Calculations on diffusion of the pair of substitutional S and a vacancy on Al sites along the Σ11 (113)[1-10] symmetric tilt grain boundary in L12 Al3Sc with GGA-PBEsol (remark: not checked against measurements) yield an E_seg relative to the same defect in bulk Al3Sc (negative = bound) of -0.85 eV.